Computed values

formula; space group; case; theory; mean distance to the nearest neighbour [Å]; distance between the film's outermost nuclei [Å]; shortest distance between two atoms [Å]
Sc2Fe3Si(10-10) slab; P6_3/mmc, #194; 4.2 Å thick; DFT (PBEsol); 2.410; 3.122; 2.240